Calculated properties

- V₂SrF₁₂ [P-4m2, No. 115], hole-type charge carriers: HSE06 + spin-orbit coupling (remark: The holes are so heavy that they may hop rather than move in bands, which the calculation assumes) thermopower S with 1e+18 carriers/cm³ at 300 K 789 uV/K, thermopower S with 1e+19 carriers/cm³ at 300 K 591 uV/K, thermopower S with 1e+20 carriers/cm³ at 300 K 393 uV/K, thermopower S with 1e+21 carriers/cm³ at 300 K 200 uV/K
- Cd₂HgSe₂S [Cmc2₁, No. 36], hole-type charge carriers: r2SCAN + spin-orbit coupling (remark: The undoped crystal's own electrons and holes change the coefficient by 10 μV/K or more up to 10¹⁸ per cm³ at 600 K and up to 10¹⁹ at 900 K, and the second set's often at heavier doping and lower temperature too. Those values, of which some even have their sign reversed, hang on the gap, and on giving electrons and holes the same relaxation time. r2SCAN usually makes a gap too narrow. HSE06 gives these bands a gap of 1.11 eV) thermopower S with 1e+18 carriers/cm³ at 300 K 510 uV/K, thermopower S with 1e+19 carriers/cm³ at 300 K 316 uV/K, thermopower S with 1e+20 carriers/cm³ at 300 K 145 uV/K, thermopower S with 1e+21 carriers/cm³ at 300 K 58 uV/K
- InF3 [R-3c], electrons: HSE06 + spin-orbit coupling thermopower S with 1e+18 carriers/cm³ at 300 K -403 uV/K, thermopower S with 1e+19 carriers/cm³ at 300 K -212 uV/K, thermopower S with 1e+20 carriers/cm³ at 300 K -68 uV/K
- SnCdCuAgSe₄ [I-4, No. 82], negative charge carriers (e⁻): HSE06 + spin-orbit coupling thermopower S with 1e+18 carriers/cm³ at 300 K -188 uV/K, thermopower S with 1e+19 carriers/cm³ at 300 K -62 uV/K